| Crystal | Space group | Case | Method | Remark | M_tot per cell [μB] | Largest atomic spin magnetic moment [μB] |
|---|---|---|---|---|---|---|
| ordered Sn1.5Ge1.5N4 | Pm, No. 6 | neutral V(Sn) (site 1 of 3), 28-atom cell | r2SCAN meta-GGA | - | 4 | 0.636 |
| ordered Ga0.5Al0.5N | Cm, No. 8 | neutral V(Ga) (site 1 of 3), 36-atom cell | GGA-PBEsol | - | 3 | 0.426 |
| ordered Ge1.5Si1.5N4 | R3, No. 146 | neutral V(N) (next to 1 Ge and 2 Si), 28-atom cell | GGA-PBEsol | - | 1 | 0.192 |
| alpha-trisilicon tetranitride | P31c, No. 159 | O(N) (site 2 of 4), 1 in 16 | GGA-PBE | doubtful | 0.405 | 0.035 |
| ordered Mg0.5Zn0.5O | R-3m, No. 166 | neutral V(Mg), 28-atom cell | vdW-DF-cx | doubtful: the moment doesn't fit the electron count, so bands are partly filled on this k-mesh | 1.836 | 0.160 |
| ordered CuIn0.5Ga0.5O2 | P-3m1, No. 164 | neutral V(Cu), 32-atom cell | PW91 | doubtful | 0.000 | 0.000 |
| TiSi3C4 | P3m1, No. 156 | P(C) (site 4 of 4), 1 in 16 | DFT-LDA | doubtful | 0.364 | 0.056 |
| SbPO5 | C2/c, No. 15 | F(O) (site 3 of 3), 1 in 20 | DFT-LDA | - | 0.926 | 0.133 |